formula; symmetry; case; theory; remark; result
Cs1 O4 Os1 Rb2; I-4m2; Ru replacing Os, substitution level 1/4; r²SCAN+D3(BJ); -; "cell spin magnetic moment 4 μ_B; largest atomic spin magnetic moment 1.019 μ_B"
Ba1 Se4 Sr1 Ti1; P21/m; Nb replacing Ti, substitution level 1/4; GGA-PBEsol; -; "cell spin magnetic moment 1 μ_B; largest atomic spin magnetic moment 0.414 μ_B"
CrF5; Pbcm; V substituting for Cr, 1 in 4; r²SCAN; -; "cell spin magnetic moment 3 μ_B; largest atomic spin magnetic moment 0.879 μ_B"
Cu1 Ga1 O8 W2; C2/c; neutral Cu vacancy, cell size N_atoms = 48; vdW-DF-cx; -; "cell spin magnetic moment 1 μ_B; largest atomic spin magnetic moment 0.279 μ_B"
sodium aurate; Cmcm; Mg replacing Au, substitution level 1/8; r²SCAN; -; "cell spin magnetic moment 1 μ_B; largest atomic spin magnetic moment 0.095 μ_B"
iron indium sulfide; I-42m; neutral S interstitial, cell size N_atoms = 35; PBE0-1/3; -; "cell spin magnetic moment 20 μ_B; largest atomic spin magnetic moment 3.571 μ_B"
Al1 Ca1 Li1 N2; P21/c; Ag replacing Ca, substitution level 1/8; r²SCAN+D3(BJ)-ATM; -; "cell spin magnetic moment 1 μ_B; largest atomic spin magnetic moment 0.215 μ_B"
Cr1 In1 Pt6; P4/mmm; Cu replacing Cr, substitution level 1/4; GGA-PBEsol; doubtful; cell spin magnetic moment 6.325 μ_B
LuAlB2O6; R-3; Cd substituting for Al, 1 in 4; r²SCAN+D3(BJ); -; "cell spin magnetic moment 1 μ_B; largest atomic spin magnetic moment 0.094 μ_B"
Al1 La2 O6 Sc1; P21/c; Ca replacing Sc, substitution level 1/4; HLE16; doubtful; cell spin magnetic moment 1.002 μ_B
Cu3Au-type PtNi3; -; -; GGA-PBEsol; -; "cell spin magnetic moment 19.28 μ_B; largest atomic spin magnetic moment 0.709 μ_B"
Br1 Cl3 Nb1; C2/m; neutral interstitial Cu atom, cell size N_atoms = 30; rVV10; -; "cell spin magnetic moment 1 μ_B; largest atomic spin magnetic moment 0.294 μ_B"
As1 Pb1 Rb1; P63mc; neutral Pb vacancy, cell size N_atoms = 24; r²SCAN+rVV10; doubtful: the moment doesn't fit the electron count, so bands are partly filled on this k-mesh; "cell spin magnetic moment 1.333 μ_B; largest atomic spin magnetic moment 0.317 μ_B"
Ca4 Ir1 O6; R-3c; Mo replacing Ir, substitution level 1/4; optB86b-vdW+U; -; "cell spin magnetic moment 0.997 μ_B; largest atomic spin magnetic moment 0.344 μ_B"
C1 Na1 Np1 O5; Pmn21; neutral O vacancy (site 1 of 4), cell size N_atoms = 32; GGA-PBEsol; -; "cell spin magnetic moment 8 μ_B; largest atomic spin magnetic moment 1.516 μ_B"
Mg3CdZn2Se6; Cm; P substituting for Se (site 2 of 6), 1 in 18; DD-RSH-CAM; -; "cell spin magnetic moment 1 μ_B; largest atomic spin magnetic moment 0.302 μ_B"